Calculated properties

Calculations on a (110) slab of ordered PbS0.5Se0.5 (No. 141) (4.2 Å film) with optB88-vdW yield a VBM depth below vacuum of 4.83 eV.
Calculations on Li2TeF6 (P312) with DFT-r2SCAN yield a formation energy of -2.59 eV atom⁻¹.
Calculations on ThIrSi3 (No. 107) with r²SCAN+SOC yield an electronic density of states near the Fermi level (within about 0.4 eV) of 0.349 states/eV per atom.
With DFT-r2SCAN, we obtain for a (110) slab of Y6AsN2S2 (No. 12) (5.3 Å film) a surface energy of 1.14 J m-2.
Calculations on a two-dimensional (2D) nanosheet of MgPSe3 with SCAN+rVV10 yield an E_vac − E_CBM of 3.75 eV.
Calculations on the As_Si defect in Fe6CSi2 (No. 189) (1 in 6) with DFT-HSE06 (remark: doubtful: the cells may be in different spin or electronic states, so their differences needn't come from the stated change) yield an electronic density of states near the Fermi level (within about 0.4 eV) of 0.303 states/eV per atom, a spin polarisation near the Fermi level of 3.35 %, a total spin moment m_s of the cell of 47.03 μB and a largest on-site spin moment of 2.902 μB.
Calculations on the Cu_Hg defect in cinnabar-type HgSe (1 in 12) with DFT-PBEsol yield a substitutional energy of 0.73 eV.
With BEEF-vdW, we obtain for a (110) slab of MgRuCoSi (No. 216) (6.2 Å film) (remark: doubtful: it includes the strain energy of another functional's geometry) a surface energy of 1.73 J m-2.
Calculations on the (110) surface of CdCN2 (I-42d) (3.4 Å film) with WC yield an E_vac − E_CBM of 2.65 eV.
Calculations on the (010) surface of Rb3Li2I5 (Immm) (6.1 Å film) with HISS (remark: doubtful: it includes the strain energy of another functional's geometry) yield a surface energy of 0.09 J m-2.
Calculations on the v_Mg× defect in Mg2AuAg (No. 123) (32-atom cell) with DFT-r2SCAN yield a mean radial displacement of the defect's first coordination shell (positive outward) of -0.074 Å and a max. displacement of host atoms of 0.163 Å.
Calculations on Ni substituting for Fe in FePt2Sn4 (P-1) (1 in 4) with DFT-r2SCAN yield an electronic density of states near the Fermi level (within about 0.4 eV) of 0.349 states/eV per atom, a spin polarisation near the Fermi level of -4.04 %, a total spin moment m_s of the cell of 2.985 μB and a largest on-site spin moment of 2.937 μB.
With DFT-PBEsol, we obtain for the v_Co× defect (next to 1 Pd and 6 Te) in Co2PdNiTe6 (No. 146) (30-atom cell, from the pure elements) an E_f of 0.21 eV.
Calculations on the Se_Sb defect (site 1 of 3) in In5GaP3Sb3 (No. 156) (1 in 9) with BLYP+D3 yield a calculated electronic gap between occupied and empty levels of 0.000 eV.
Calculations on the v_Mg× defect in Mg2InN (No. 166) (28-atom cell, from the pure elements) with DFT-PBEsol yield an E_f of 3.03 eV.
Calculations on a (10-11) slab of Y4Ru2Ag (No. 166) (8.2 Å film) with optB88-vdW yield an electronic density of states near the Fermi level (within about 0.2 eV) of 0.795 states/eV per atom.